Within Tersoff (force field), Ge₂Si in Pmn2₁, no. 31 (-1.5% axial strain in the [001] direction) is found to have an energy relative to the unstrained cell of 1.700 meV/atom and a uniaxial stress, positive in tension of -1.658 GPa.
Within PET-OMat-S (machine-learned potential), MgBi₂TiO₆ in R3, no. 146 ((0001) biaxial strain, ε = -1.6%) is found to have an energy relative to the unstrained cell of 6.085 meV/atom and a mean in-plane stress, positive in tension of -4.759 GPa.
Within PET-MAD-S 1.6 (machine-learned potential), FeB4 in Pnnm (-1.6% biaxial strain in the (100) plane) is found to have an energy relative to the unstrained cell of 6.974 meV/atom and a mean in-plane stress, positive in tension of -10.14 GPa.
Within MACE-MPA-0 (machine-learned potential), Ti₈C₅ in R3̄m, no. 166 ((0001) biaxial strain, ε = -0.75%) is found to have an energy relative to the unstrained cell of 1.755 meV/atom and a mean in-plane stress, positive in tension of -3.057 GPa.
Within MACE-MPA-0 (machine-learned potential), SrMn2BiO6 in I4mm (-2.4% uniaxial strain along [100]) is found to have an energy relative to the unstrained cell of 4.200 meV/atom and a uniaxial stress, positive in tension of -4.626 GPa.
Within Stillinger-Weber (force field), CdZn₄SSe₄ in Imm2, no. 44 ([001], [100] shear strain component = +2.4%) is found to have an energy relative to the unstrained cell of 1.476 meV/atom and a shear stress of 0.870 GPa.
Within PET-OMat-S (machine-learned potential), TiSiO₄ in Pmma, no. 51 ((001) biaxial strain, ε = +0.75%) is found to have an energy relative to the unstrained cell of 0.642 meV/atom and a mean in-plane stress, positive in tension of 0.659 GPa.
Si₃C₂Ge in Cm, no. 8 ((001) biaxial strain, ε = +0.75%) was studied in GFN1-xTB (tight binding), where its energy relative to the unstrained cell equals 1.293 meV/atom and its mean in-plane stress, positive in tension equals 1.911 GPa.
Within r2SCAN+D3(BJ), Sb2S3 in R-3m (+1.2% biaxial strain in the (0001) plane) is found to have an energy relative to the unstrained cell of 2.420 meV/atom and a mean in-plane stress, positive in tension of 1.343 GPa.
Janus SnSSe in P3m1 (+0.8% biaxial strain in the (0001) plane) was studied in PBE+D3(BJ), where its energy relative to the unstrained cell equals 1.204 meV/atom and its mean in-plane stress, positive in tension equals 0.989 GPa.
Within PET-OMAD-S (machine-learned potential), WPN₃ in Amm2, no. 38 (ε_biax = +2% in the (010) plane, all other strains zero) is found to have an energy relative to the unstrained cell of 17.01 meV/atom and a mean in-plane stress, positive in tension of 9.856 GPa.
AlGaPAs in Pmc21 (+1.2% shear strain between [001] and [010]) was studied in GFN1-xTB (tight binding), where its energy relative to the unstrained cell equals 0.271 meV/atom and its shear stress equals 0.326 GPa.
Within PET-OMAD-S (machine-learned potential), Hf₂Ti₅N₇ in Immm, no. 71 (ε_biax = -3.6% in the (001) plane, all other strains zero) is found to have an energy relative to the unstrained cell of 54.75 meV/atom and a mean in-plane stress, positive in tension of -26.89 GPa.
Within PBE+D3(BJ), Pt3SSe5 in R3 (-1.5% biaxial strain in the (0001) plane) is found to have an energy relative to the unstrained cell of 5.358 meV/atom and a mean in-plane stress, positive in tension of -2.985 GPa.
Within MACE-MPA-0 (machine-learned potential), Ba₃Ag₂ in R3̄, no. 148 (-1% axial strain in the [112̄0] direction) is found to have an energy relative to the unstrained cell of 0.216 meV/atom and a uniaxial stress, positive in tension of -0.167 GPa.
Within PBEsol, Pt₄Ni₂Ge₃ in Amm2, no. 38 (+1% axial strain in the [001] direction) is found to have an energy relative to the unstrained cell of 0.398 meV/atom and a uniaxial stress, positive in tension of 0.801 GPa.
Within PET-MAD-S 1.6 (machine-learned potential), Mn₂FeNi in P4/mmm, no. 123 ((100) biaxial strain, ε = +0.5%) is found to have an energy relative to the unstrained cell of 0.578 meV/atom and a mean in-plane stress, positive in tension of 1.771 GPa.
Within GFN1-xTB (tight binding), SnSi₃C₄ in P3m1, no. 156 (ε_biax = +2.25% in the (0001) plane, all other strains zero) is found to have an energy relative to the unstrained cell of 18.35 meV/atom and a mean in-plane stress, positive in tension of 10.55 GPa.
Within PBE, AlB₂N₃ in Cm, no. 8 (+2% axial strain in the [001] direction) is found to have an energy relative to the unstrained cell of 2.030 meV/atom and a uniaxial stress, positive in tension of 4.054 GPa.
CoNi₃ in R3̄m, no. 166 ((0001) biaxial strain, ε = +3%) was studied in EAM (force field), where its energy relative to the unstrained cell equals 16.89 meV/atom and its mean in-plane stress, positive in tension equals 8.149 GPa.
TiNb2TaO8 in Pm (+1.2% biaxial strain in the (010) plane) was studied in SevenNet-0 (machine-learned potential), where its energy relative to the unstrained cell equals 3.082 meV/atom and its mean in-plane stress, positive in tension equals 3.477 GPa.
Cs₂Sn₂Cl₃Br₃ in P4mm, no. 99 ((110) biaxial strain, ε = +0.8%) was studied in PBEsol (remark: doubtful), where its energy relative to the unstrained cell equals 0.364 meV/atom.
Within r2SCAN+rVV10, Se in P3₁21, no. 152 ((0001) biaxial strain, ε = -1.5%) is found to have an energy relative to the unstrained cell of 1.008 meV/atom and a mean in-plane stress, positive in tension of -0.342 GPa.
zinc-blende ZnS in F4̄3m, no. 216 (ε_biax = +2% in the (001) plane, all other strains zero) was studied in Stillinger-Weber (force field), where its energy relative to the unstrained cell equals 7.483 meV/atom and its mean in-plane stress, positive in tension equals 2.906 GPa.